Computed values

Compound	Symmetry	System	Method	Remark	Result
ferroelectric o-phase (Pca21) HfO2 (001) layer between two grounded W (110) contacts	-	8 cation planes thick, bcc W strained to fit the film, abrupt single-domain model, polarization counted from cubic fluorite, with 1/2 N added for each outermost cation at its top interface, polarized toward the top interface	LDA on r2SCAN+rVV10 geometries	the same calculation in HSE06 missed its lab check	electron Schottky barrier height with polarization pointing away from the interface 1.45 eV; electron injection barrier at the electrode to which the polarization points 1.64 eV; depth of the valence-band maximum below the electrode Fermi level (P away from the interface) 2.86 eV; depth of the valence-band maximum below the electrode Fermi level (P toward the interface) 2.67 eV
zircon (ZrSiO4)	-	vacancy on the Zr sublattice paired with F on the O site (V_Zr–F_O), charge 0, spin 1/2, about C1 symmetry, nucleus: Zr with 8 O at 1.98 to 2.41 Å, 2.41 Å from the atom with the most spin	HSE06	this charge is never the stable one; the isotropic part is numerically unsure by about 3 MHz; the isotropic part lacks core polarization	zirconium-91 principal hyperfine coupling (smallest in magnitude) 6.45 MHz; intermediate-magnitude principal value of the ⁹¹Zr hyperfine tensor 6.86 MHz; largest-magnitude principal value of the ⁹¹Zr hyperfine tensor 7.47 MHz
hexagonal La2O3	P-3m1	F on O's site next to a vacancy of La, charge -3, spin 1/2, on the O site with 4 La at a mean 2.39 Å, about Cs symmetry, nucleus: La with 7 O at 2.31 to 2.72 Å, 3.96 Å from the atom with the most spin, mean of 2 alike	HSE06	-	net unpaired spin inside the atomic Voronoi polyhedron 0.005 electrons; d-orbital spin population in the atom's PAW sphere 0.002 electrons; f-projected spin magnetization within the atom's PAW sphere 0.002 electrons
the aqueous cleavage of the Si-N bond of Si(NH2)2(OH)-NH2 (a cluster model of silicon nitride) by HO2⁻ (keeping its O-O bond)	-	3 further explicit waters, etchant at 1 mol/L, associative path	ωB97M-V/SMD//B3LYP-D4	this method missed its lab check; the change with temperature is unreliable; ωB97M-V's Si-N barriers are far below those from measured etch rates	ΔG‡(80 °C, largest rise from reactants or any earlier minimum) 48.4 kJ/mol; log10 of the Eyring rate constant per bond (s⁻¹) at 80 °C and 1 M etchant 5.7
HCOOH* → CHOH* + O* on acac-precovered Ir(111) (1.9 acac/nm²)	-	1.61 nm² cell, acac: acetylacetonate	RPBE//rev-vdW-DF2	-	intrinsic activation energy of the surface step, from the adsorbed reactant 1.09 eV; reverse activation energy relative to the separately adsorbed products 0.78 eV
single S adatom on the Hf(0001) surface	-	-	RPBE	the same calculation in r2SCAN+rVV10 missed its lab check on barriers; the program warned about an electronic state; the slab's magnetism may be an artefact	adatom migration barrier for hopping in the most favorable direction 0.282 eV
inward diffusion of F at the Al-terminated (110) surface of the γ phase of TiAl	-	indices of the four-atom cell, the most weakly bound atom of an adsorbed layer of 4.4 F atoms/nm² (3 per cell), with the others left on the surface, from its most stable site up to 2.15 Å deep to that 2.15 to 5 Å deep	RPBE on rescaled rev-vdW-DF2 geometries	not checked against measurements; not the effective barrier, as the route passes a lower minimum that would trap the atom	energy of the saddle point relative to the starting site, without zero-point energy 0.52 eV
gaseous MeNH2	-	name: methylamine	binary-encounter-Bethe (BEB) theory on G0W0 levels//ωB97X-D3(BJ)	not checked against measurements	total electron-impact ionization cross section Q_ion(70 eV) 6.01 Å²; total electron-impact ionization cross section Q_ion(100 eV) 5.89 Å²; total electron-impact ionization cross section Q_ion(200 eV) 4.71 Å²; total electron-impact ionization cross section Q_ion(500 eV) 2.77 Å²; total electron-impact ionization cross section Q_ion(1000 eV) 1.68 Å²
Co_Hf defect in a free-standing 1T-HfSe2 monolayer	-	-	HSE06	such sites, shapes and spins missed their lab check	N_↑ − N_↓ (q = 0) 3 μB; Co–Se bond length to the nearest neighbor (q = 0) 2.43 Å; Bader partial charge on the Co atom, cell charge 0 0.86 e; N_↑ − N_↓ (q = -1) 2 μB; Co–Se bond length to the nearest neighbor (q = -1) 2.52 Å; Bader partial charge on the Co atom, cell charge -1 0.88 e
zinc-blende SiGe	F-43m	Sn on Ge's site next to interstitial H, an ordered alloy, charge 0, spin 1/2, about C3v symmetry, nucleus: Si with 4 Ge at 2.40 Å, 6.14 Å from the atom with the most spin, mean of 3 alike	DD-PBE0 on HSE06 geometries	this charge is never the stable one; sensitive to the k-mesh	net unpaired spin inside the atomic Voronoi polyhedron 0.012 electrons
SiO2 in a low-density amorphous state	-	reaction Si-O + H2 → Si-H + H-O of one molecule with one Si-O bond, for cleavage of one 1.62 Å bond selected for a low transition-state energy, where the attacked Si has 4 O neighbors and the departing O has 2 Si neighbors, with an Si–O–Si angle of 129°	r2SCAN+rVV10	barely checked against measurements; the glass is a bond-switching model; probably about 0.2 eV too low, to judge by coupled cluster on molecules	TS energy (relative to the isolated molecule and bare glass) 2.06 eV; activation energy relative to the molecule's lowest-energy state next to the bond 2.14 eV
two-layer stack of CdI2-type ZnCl2 atop HfS2 in antiparallel AbC BaC order	-	stacking notation starts at the bottom, capitals mark anions, common in-plane lattice imposed on the layers	optB86b-vdW	not checked against measurements	valence band maximum with respect to the top-surface vacuum level -6.362 eV; E_CBM w.r.t. the vacuum above the top surface -5.290 eV
SiC	P63mc	interstitial B at the Si core of the Frank partial of vacancy type, 4H polytype, Burgers vector 1/4[0001], line along ⟨11-20⟩, fault plane (0001), lowest core structure found, one defect per 12.3 Å of line	r2SCAN	-	nearest-neighbour distance of B in the bulk, charge state +1 1.74 Å; Löwdin partial charge of B in the bulk for the +1 charge state -0.25 e
Y at the Σ7 (321)[-111] symmetric tilt grain boundary in bcc Mo	-	solute concentration at the boundary of 1 atom/0.93 nm²	PBEsol	the same calculation in r2SCAN missed its lab check	E_seg at the most favorable segregation site, relative to a substitutional site in bulk Mo (negative if bound) -1.72 eV
amorphous InGaZnO4 with 6.9 OH per nm²	-	loss peak (mostly the O-H stretch of weakly hydrogen-bonded OH bonded to two Zn) in the infrared difference spectrum (after less before, reacting groups only, field normal to the surface, 20 cm-1 line width) of the step O-HfCl3* + H2O → O-HfCl2(OH)* + HCl (earlier: HfCl4 binds at O-H and loses Cl as HCl), 1.2 nm² cell	r2SCAN+rVV10	not checked against measurements; one small patch, and a learned potential made the glass; other bonds also changed, which the equation doesn't show; the product may have lower forms	equivalent single-line IR intensity of the bleach (peak-height basis, per cell) 16 km/mol
rutile (titanium dioxide)	-	Ni on the Ti site (Ni_Ti), total magnetization (μB): 1 for q = -1, 2 for q = -2	HISS + one-dimensional multiphonon theory with HSE06 coupling	depends on the cell's size; such values missed their lab check badly, and real capture can be far faster	electron capture cross section by direct multiphonon emission at 300 K for the defect in charge state -1 4.4e-20 cm²
GaN(10-10) with one F atop each top-layer Ga and one H atop each top-layer N, after 2.0 HF/nm² uptake	-	removal of one surface atom as GaF3(g), cell area 0.99 nm²	rev-vdW-DF2//r2SCAN+rVV10	not checked against measurements; an upper bound	energy required for removal at the least strongly held site found, any ligands being taken from the surface 3.12 eV
hydroxylated wurtzite ZnO(10-10) with 3.0 terminal OH, 3.0 bridging OH and 3.0 H2O per nm²	-	Cl atom (in ClMoO2; bonded to Mo) of reacted MoO2Cl2 (split into ClHMoO3 (with OH from the slab, with no bond to the surface) and Cl (on Zn)), surface coverage 0.75 nm⁻²	r2SCAN ΔSCF on r2SCAN+rVV10 geometries	not checked against measurements; other products may be lower	chemical shift ΔEb of the chlorine 2p3/2 binding energy relative to chlorine bonded to molybdenum in MoO2Cl2 vapour -2.06 eV; initial-state contribution to the chlorine 2p3/2 chemical shift from chlorine bonded to molybdenum in MoO2Cl2 vapour -1.11 eV; final-state effect on the Cl 2p3/2 core-electron binding energy shift from Cl bonded to Mo in gaseous MoO2Cl2 -0.95 eV
NiCl2(10-14) with one added NiCl2 unit	-	reaction Ni* + NMe3(g) → Ni(NMe3)* at the added Ni atom (originally bonded to 4 Cl), 1.44 nm² cell	rev-vdW-DF2//r2SCAN+rVV10	not checked against measurements	reaction energy of ligand uptake -1.84 eV
Zn at the (11-24)[1-100] symmetric tilt grain boundary in hcp Ru	-	substituting for Ru, 1.55 solute atoms per nm²	LAK + Landauer transport	the same calculation in r2SCAN missed its lab check on pure metals' clean boundaries; may not be converged	ΔRA relative to the clean boundary -0.061 fΩ m²; RA 0.688 fΩ m²; R̄ 54.9 %; Landauer conductance per unit area 0.7974 ×10¹⁵ S/m²
a free-standing (111) film of 5 cation layers cut from monoclinic (P21/c) Hf0.5Zr0.5O2	-	Hf and Zr in alternate planes, with 3 NH3 taken up on each face per 49 Å² cell	r2SCAN+rVV10	not checked against measurements	⟨q_Bader⟩ of cations in cation layer 1 (surface layer = 1, average of both faces) 2.63 e; ⟨q_Bader⟩ of cations in cation layer 2 (surface layer = 1, average of both faces) 2.66 e; ⟨q_Bader⟩ of cations in cation layer 3 (surface layer = 1, average of both faces) 2.66 e
Pt(111) (clean surface)	-	surface Pt atom (bonded to 9 Pt, and to C of the adsorbate; 0.2 Å above the adsorbate-free surface's top heavy atom; Pt-Pt 2.77 to 2.91 Å, Pt-adsorbate C 1.84 Å) beside reacted Mo(CO)6 (split into C5MoO5 (on Pt) and CO (on Pt)), surface coverage 0.94 nm⁻²	PBEsol ΔSCF on r2SCAN+rVV10 geometries	its lab check passed, but had no case like this; other products may be lower	Pt 4f7/2 binding energy (referenced to the Fermi level, calibrated to one measured line) 72.18 eV; EB(Pt 4f7/2) − EB(substrate Pt 4f7/2) 1.12 eV
decomposition of Co(CO)3(NO)* to Co(CO)3* + NO* on the (100) face of CoSi terminated by both cobalt and silicon and carrying 20.5 Co adatoms per square nanometer	-	A = 1.17 nm²	harmonic transition-state theory on rev-vdW-DF2	this method missed its lab check on clean surfaces' barriers; may be too fast, as any rise to the separated fragments isn't counted	log10 of the reaction probability per gas-surface collision at 300 °C 0.0
GaEt3 adsorbed on fluorinated bixbyite Y2O3(111), with 3.1 bridging F per nm²	-	coverage 0.52 per nm², intact	r2SCAN+rVV10	-	shortest adsorbate–surface C–Y distance 2.85 Å; shortest adsorbate–surface Ga–O distance 1.96 Å; largest Δd(Ga-C) on adsorption 0.095 Å